Calculated properties

Within r2SCAN+rVV10, a surface Al atom (bonded to 6 Ru and 4 Al, and to Cl of the adsorbate; level with the adsorbate-free surface's top heavy atom) beside adsorbed atomic Cl on bare RuAl(110) surface (θ = 1.00 nm⁻²) is found to have a shortest bond length Al-Ru of 2.54 Å, a longest bond length Al-Ru of 2.68 Å, a shortest bond length Al-Al of 2.90 Å, a longest bond length Al-Al of 3.01 Å and a bond length Al-Cl (to the adsorbate) of 2.42 Å.